Calculated properties

* Sc2Sb4O8BrCl (I4/mmm): TASK calculated bandgap energy 2.08 eV
* Ag6Au (R-3m), at 2.5 GPa: DFT-r2SCAN volume change -2.151 %
* C6F8O4 (P-1), -3% uniaxial strain along [100]: r2SCAN+D3(BJ) (remark: doubtful) harmonic mean of the directional hole effective masses 7.264 mₑ
* CoNiAl2 (P4/mmm): SCAN (remark: doubtful: it includes the strain energy of another functional's geometry) formation energy per atom -0.72 eV/atom
* BiSn3 (I-42d): DFT-r2SCAN electronic density of states near the Fermi level (within about 0.2 eV) 0.460 states/eV per atom
* Fe2CoPd (I4/mmm), on the lattice of Fe2CoNi: DFT-r2SCAN net magnetization 1.86 μ_B/atom
* Zr3Se (Cmcm): DFT-HSE06 lowest Γ-point phonon frequency excluding acoustic modes (imaginary reported as negative) 90.09 cm^-1
* ZnCo4 (I4/m), spins parallel: PBEsol+SOC largest on-site spin moment 1.499 μB, maximum magnitude of the site-projected orbital moment 0.074 μB
* NiPt2Hf (I4/mmm): PET-OMat-S (machine-learned potential) G_VRH 86.38 GPa, Young's modulus E in the Hill approximation 227.9 GPa, C11 274.6 GPa, C12 170.2 GPa, C13 173.6 GPa, C33 310.4 GPa
* LiH2I (P21/m): r2SCAN+D3(BJ) cell volume per atom 18.9 Å³/atom
* Mn3Ge (I4/mmm): DFT-PBEsol a-axis lattice constant 3.673 angstrom, unit-cell parameter c 6.977 angstrom, mass density 8.376 g/cm3, nearest-neighbor distance averaged over all atoms 2.533 angstrom [experiment: a = 3.81, c = 7.26 Å (tetragonal)]
* NiAg2Co2 (I4mm): DFT-r2SCAN (remark: doubtful: it relaxed to a cell whose proportions differ from the given one's by over 8%) electronic density of states near the Fermi level (within about 0.2 eV) 0.697 states/eV per atom, degree of spin polarisation around EF -61.31 %, largest on-site spin moment 2.130 μB
* AgPd (Pmmn): DFT-PBEsol cell volume per atom 15.5 Å³/atom
* NaCdCO3F (P-6m2): DFT-PBEsol formation energy per atom -1.71 eV/atom
* ZnFeMnMo (F-43m), -4.5% biaxial strain in the (001) plane: DFT-PBEsol (remark: doubtful) strain energy 27.90 meV atom⁻¹, half-trace of the in-plane stress tensor (compression negative) 0.409 GPa
* SnPtSSe3 (Cm): LAK (remark: doubtful: it includes the strain energy of another functional's geometry) formation energy per atom -0.42 eV/atom